{"formula": "Sr3In11", "sg": "Immm", "xc": "r²SCAN", "interband ε2 (0.5 eV)": 96, "interband ε2 (0.75 eV)": 56, "interband ε2 (1 eV)": 39, "interband ε2 (1.25 eV)": 32, "interband ε2 (1.5 eV)": 30, "interband ε2 (2 eV)": 27}
{"formula": "Mg2Rh2Ga", "sg": "P4/mbm", "xc": "r²SCAN", "interband ε2 (3 eV)": 14, "interband ε2 (5 eV)": 7.9}
{"formula": "orthorhombic GdMnGe", "sg": "#62", "xc": "r²SCAN", "interband ε2 (3 eV)": 12, "interband ε2 (5 eV)": 9.6}
{"formula": "orthorhombic CaPdGa₂", "sg": "#63", "xc": "r²SCAN", "interband ε2 (3 eV)": 10, "interband ε2 (5 eV)": 5.3}